First-principles data

LAK on r2SCAN geometries predicts that an O atom (neighbours In at 2.11 Å (which has 4 O), In at 2.11 Å (5 O), In at 2.24 Å (5 O); 2.19 Å from the defect) at an O vacancy holding one H (charge 0; as H on metal; the missing O was bonded to 2 In, 1 Ga and 1 Zn; nearest metals Zn at 1.9 Å, In at 1.9 Å, Zn at 2.7 Å, In at 2.7 Å and In at 3.5 Å) in amorphous In-Ga-Zn oxide (In:Ga:Zn = 4:1:1) (remark: not checked against measurements; a learned potential made the glass; it may ionize in a larger cell; this form is never the stable one in HSE06) has a ¹⁷O a_iso of -60.0 MHz, a smallest-magnitude ¹⁷O A-tensor principal component of -42.8 MHz, a ¹⁷O hyperfine principal value (intermediate in magnitude) of -43.4 MHz and a principal ¹⁷O HFCC (largest in magnitude) of -93.9 MHz.